Simulation summary

the reaction CH3C(CH)CH2* → CH3C(C)CH2* + H* on Al-terminated Al3Ta(110) was studied in harmonic transition-state theory on optB88-vdW//rev-vdW-DF2 (remark: the same calculation in rev-vdW-DF2 missed its lab check on barriers), where its log10 of the forward rate constant in s⁻¹ (200 °C) equals 5.2, its log10 of the forward rate constant in s⁻¹ (300 °C) equals 6.6, its log10 of the forward rate constant in s⁻¹ (400 °C) equals 7.6 and its log10 of the backward rate constant in s⁻¹ (300 °C, per site at unit coverages) equals 9.0.

Within r²SCAN, Sb incorporated on the Cu sublattice (Sb_Cu) in Cu2O (copper(I) oxide) in Pn-3m (remark: the spin is unsure) is found to have a local moment on the Sb atom (charge 0, in its PAW sphere) of 0.34 μB and a local moment on the Sb atom (charge -1, in its PAW sphere) of 0.10 μB.

Within rev-vdW-DF2, the reaction Ir(C2H4)2(acac)(g) + 3/2 HCHO(g) → Ir(s) + 7/2 C2H4(g) + 7/2 CO(g) + 2 H2(g) (acac: acetylacetonate) (remark: this method missed its lab check, putting depositions too far uphill) is found to have an electronic reaction energy of 3.85 eV, a reaction free energy with each gas at 1 bar (200 °C) of -1.48 eV, a reaction free energy with each gas at 1 bar (300 °C) of -2.44 eV and a reaction free energy with each gas at 1 bar (400 °C) of -3.40 eV.

Within scalar-relativistic LDA, an isolated pair of neutral Co and Cd atoms (lowest electronic state found, classical scattering by the repulsive part of the potential, by centre-of-mass energy) (remark: not checked against measurements) is found to have a momentum-transfer cross section (at 100 eV) of 4.22 Å², a momentum-transfer cross section (at 300 eV) of 2.62 Å², a momentum-transfer cross section (at 1000 eV) of 1.42 Å² and a momentum-transfer cross section (at 3000 eV) of 0.771 Å².

the reaction AlHCl* → AlH* + Cl* on Ru(0001) was studied in harmonic transition-state theory on optB88-vdW//rev-vdW-DF2 (remark: the same calculation in rev-vdW-DF2 missed its lab check on barriers), where its log10 of the forward rate constant in s⁻¹ (200 °C) equals 4.8, its log10 of the forward rate constant in s⁻¹ (300 °C) equals 6.0, its log10 of the forward rate constant in s⁻¹ (400 °C) equals 6.9 and its log10 of the backward rate constant in s⁻¹ (300 °C, per site at unit coverages) equals 9.5.

Within ωB97M-V//ωB97X-D3(BJ), dissociative ionization of gaseous BBr2(SH) by electron impact to give BBr2 + SH⁺ + 2 e⁻ (remark: not checked against measurements) is found to have a thermochemical threshold energy at 0 K of 14.91 eV.

A pair made of an interstitial H atom and Al incorporated on the La sublattice (H_i–Al_La) in A-lanthana (ground-state structure at each charge state q) was studied in HSE06 (remark: not checked against measurements), where its relaxation volume (charge -1, Fermi level at the valence band top) equals -0.1 Å³, its relaxation volume (charge -1, Fermi level at the conduction band bottom) equals -0.9 Å³, its slope of the formation energy with tensile biaxial strain in the (001) plane (charge -1, Fermi level at the valence band top) equals 135 meV/%, its slope of the formation energy with tensile strain under uniaxial stress along [100] (charge -1, Fermi level at the valence band top, minimum over orientations) equals -2 meV/% and its slope of the formation energy with tensile strain under uniaxial stress along [100] (charge -1, Fermi level at the valence band top, maximum over orientations) equals 35 meV/%.

thermal ALD of RhSi on Si-terminated MnP-type RhSi(011) (axes b < a < c) from Rh(acac)(CO)2, then SiH3CH3 (doses: 10 Pa for 2 s then 100 Pa for 10 s, with 5 s purges, acac: acetylacetonate) was studied in a mean-field microkinetic model on r2SCAN+rVV10//rev-vdW-DF2 (worse than guessing on published processes) (remark: this model missed its lab check; growth from the precursor alone may be false; the precursor already loosens a ligand as it lands; the model has no sink for the precursor's carbon, so any that stays limits growth; no growth of RhSi, with solid C favoured; that may be false, as this functional puts deposition too far uphill), where its net Rh growth per cycle (100 °C) equals 0.00 atoms/nm², its net Si growth per cycle (100 °C) equals 0.00 atoms/nm², its net Rh growth per cycle (200 °C) equals 0.00 atoms/nm² and its net Si growth per cycle (200 °C) equals 0.00 atoms/nm².